Computed values

At the r2SCAN molecular dynamics level, one impact of a neutral 15 eV Ar atom on amorphous SiO<sub>2</sub> with 1.4 free OH groups per nm² (incident along the normal, aimed at a point 0.1 Å from the highest Si atom, on a line that passes 1.28 Å from O at the top and 1.96 Å from H 0.1 Å above the top, slab at 0 K) (remark: one trajectory, not a mean; a learned potential made the glass) shows a max. recoil KE of any H slab atom of 0.18 eV.